Simulation summary

| compound | symmetry | functional | remark | formation energy [eV per atom] |
|---|---|---|---|---|
| lanthanum cobalt rhodium carbide (La₆CoRhC₈) | P1̄ | GGA-PBEsol | - | -0.3 |
| VIr2Te6 | C2/m | N12 | doubtful: it includes the strain energy of another functional's geometry | -0.2 |
| intermetallic MnFePd₄Al₈ | P2/m | AM05 | doubtful: it includes the strain energy of another functional's geometry | -0.6 |
| intermetallic Ru₄IrCo₉ | P3m1 | GGA-PBEsol | - | 0.1 |